Ir4WMg3 (P4/mmm) was studied in r2SCAN meta-GGA, where its unscreened Drude ħω_p equals 2.59 eV, its lowest-energy plasmon equals 19.58 eV, its total solar absorptance of an opaque surface equals 44 %, its T_lum (film thickness 10 nm) equals 18 %, its spectral width of the indefinite-permittivity range equals 0.00 eV and its average interband dielectric loss factor ε″ over the 800–2500 nm band equals 40. Sn3Au (I4/mmm) was studied in r2SCAN meta-GGA, where its unscreened Drude ħω_p equals 7.90 eV, its minimum unscreened ħω_p over polarizations equals 4.02 eV, its lowest-energy plasmon equals 11.93 eV, its plasmonic quality factor −ε_1/ε_2 at 633 nm equals 1.2, its total solar absorptance of an opaque surface equals 18 % and its T_lum (film thickness 10 nm) equals 12 %. Within r2SCAN meta-GGA, CrCo2Ru (P4/mmm) is found to have an unscreened Drude ħω_p of 4.47 eV, a minimum unscreened ħω_p over polarizations of 4.30 eV, a lowest-energy plasmon of 21.90 eV, a total solar absorptance of an opaque surface of 35 %, a T_lum (film thickness 10 nm) of 9 % and a spectral width of the indefinite-permittivity range of 0.00 eV. Within r2SCAN meta-GGA, Ba3AlSn2O9 (P-3m1) is found to have an unscreened Drude ħω_p of 1.30 eV, a minimum unscreened ħω_p over polarizations of 1.16 eV, a lowest-energy plasmon of 0.94 eV, a transparency window width above the plasmon energy of 0.24 eV, a total solar absorptance of an opaque surface of 87 % and a T_lum (film thickness 10 nm) of 97 %. Within r2SCAN meta-GGA, Ga6InMg2 (Immm) is found to have an unscreened Drude ħω_p of 5.71 eV, a minimum unscreened ħω_p over polarizations of 4.89 eV, a lowest-energy plasmon of 13.22 eV, a plasmonic quality factor −ε_1/ε_2 at 633 nm of 0.31, a total solar absorptance of an opaque surface of 28 % and a T_lum (film thickness 10 nm) of 10 %. Within r2SCAN meta-GGA, AgAu2 (I41/amd) is found to have an unscreened Drude ħω_p of 8.02 eV, a minimum unscreened ħω_p over polarizations of 7.91 eV, a plasmonic quality factor −ε_1/ε_2 at 633 nm of 6.7, a total solar absorptance of an opaque surface of 18 %, a T_lum (film thickness 10 nm) of 64 % and a spectral width of the indefinite-permittivity range of 0.00 eV. Within r2SCAN meta-GGA, LaCaN4 (C2) is found to have an unscreened Drude ħω_p of 4.89 eV, a minimum unscreened ħω_p over polarizations of 2.91 eV, a lowest-energy plasmon of 3.12 eV, a transparency window width above the plasmon energy of 0.12 eV, a plasmonic quality factor −ε_1/ε_2 at 633 nm of 4.2 and a total solar absorptance of an opaque surface of 34 %. AlMnPt2 (P4/mmm) was studied in r2SCAN meta-GGA, where its unscreened Drude ħω_p equals 4.87 eV, its minimum unscreened ħω_p over polarizations equals 3.26 eV, its lowest-energy plasmon equals 17.84 eV, its plasmonic quality factor −ε_1/ε_2 at 633 nm equals 0.01, its total solar absorptance of an opaque surface equals 43 % and its T_lum (film thickness 10 nm) equals 31 %. Al2TbSi2 (P-3m1) was studied in r2SCAN meta-GGA, where its unscreened Drude ħω_p equals 4.71 eV, its minimum unscreened ħω_p over polarizations equals 1.71 eV, its lowest-energy plasmon equals 15.57 eV, its total solar absorptance of an opaque surface equals 48 %, its T_lum (film thickness 10 nm) equals 27 % and its spectral width of the indefinite-permittivity range equals 0.60 eV. Ga3Ca3Si2 (Cmcm) was studied in r2SCAN meta-GGA, where its unscreened Drude ħω_p equals 2.84 eV, its minimum unscreened ħω_p over polarizations equals 1.49 eV, its lowest-energy plasmon equals 13.13 eV, its total solar absorptance of an opaque surface equals 52 %, its T_lum (film thickness 10 nm) equals 27 % and its spectral width of the indefinite-permittivity range equals 0.37 eV. Within r2SCAN meta-GGA, TiSc4N5 (I4/mmm) is found to have an unscreened Drude ħω_p of 3.55 eV, a minimum unscreened ħω_p over polarizations of 2.38 eV, a lowest-energy plasmon of 1.30 eV, a transparency window width above the plasmon energy of 0.33 eV, a total solar absorptance of an opaque surface of 64 % and a T_lum (film thickness 10 nm) of 63 %. AlCuNi6 (P4/mmm) was studied in r2SCAN meta-GGA, where its unscreened Drude ħω_p equals 5.00 eV, its minimum unscreened ħω_p over polarizations equals 4.78 eV, its plasmonic quality factor −ε_1/ε_2 at 633 nm equals 0.52, its total solar absorptance of an opaque surface equals 30 %, its T_lum (film thickness 10 nm) equals 23 % and its spectral width of the indefinite-permittivity range equals 0.00 eV. Within r2SCAN meta-GGA, Ti4RuAg (P4/mmm) is found to have an unscreened Drude ħω_p of 3.49 eV, a minimum unscreened ħω_p over polarizations of 2.42 eV, a lowest-energy plasmon of 10.82 eV, a total solar absorptance of an opaque surface of 41 %, a T_lum (film thickness 10 nm) of 15 % and a spectral width of the indefinite-permittivity range of 0.00 eV. ZnCuPt2La (I-4m2) was studied in r2SCAN meta-GGA, where its unscreened Drude ħω_p equals 4.42 eV, its minimum unscreened ħω_p over polarizations equals 3.80 eV, its lowest-energy plasmon equals 10.80 eV, its plasmonic quality factor −ε_1/ε_2 at 633 nm equals 0.02, its total solar absorptance of an opaque surface equals 42 % and its T_lum (film thickness 10 nm) equals 31 %. Within r2SCAN meta-GGA, Ga2Au3Ca3 (Cmcm) is found to have an unscreened Drude ħω_p of 3.12 eV, a minimum unscreened ħω_p over polarizations of 2.08 eV, a lowest-energy plasmon of 11.21 eV, a plasmonic quality factor −ε_1/ε_2 at 633 nm of 0.53, a total solar absorptance of an opaque surface of 36 % and a T_lum (film thickness 10 nm) of 32 %. Within r2SCAN meta-GGA, WVB2 (Pmc2_1) is found to have an unscreened Drude ħω_p of 5.44 eV, a minimum unscreened ħω_p over polarizations of 4.93 eV, a plasmonic quality factor −ε_1/ε_2 at 633 nm of 0.04, a total solar absorptance of an opaque surface of 39 %, a T_lum (film thickness 10 nm) of 24 % and a spectral width of the indefinite-permittivity range of 0.00 eV.